amorphous InGaZnO₄ capped with amorphous SiO₂, In atom (bonded to 5 O at 1.97 to 2.34 Å; 3.1 Å from the defect's centre; 0.4 Å into the amorphous SiO2 from the interface) at an O vacancy with added H and F (charge +2; 0.3 Å into the amorphous InGaZnO4 from the interface) in a stack | HSE06 hybrid DFT (remark: one small model of the interface; includes a wider rearrangement of the stack) | IAO partial charge on In in the ground state: 1.32 e